We ran r2SCAN+U on Ni6SiO8 [Fm-3m] (temperature: 300) (remark: without scattering by spins) and found that its maximum directional κ_L at 300 K from the r2SCAN+U phonon Boltzmann transport equation is 16.29 W/mK, its r2SCAN+U BTE mean phonon thermal conductivity at 300 K neglecting phonon-isotope scattering is 16.63 W/mK, its lattice thermal conductivity along the a axis at 300 K from the Boltzmann transport equation with r2SCAN+U is 16.29 W/mK, its b-axis lattice thermal conductivity κ_l at T = 300 K from Boltzmann transport theory at the r²SCAN+U level is 16.29 W/mK and its κ_L along c at 300 K (r2SCAN+U, phonon BTE) is 16.29 W/mK.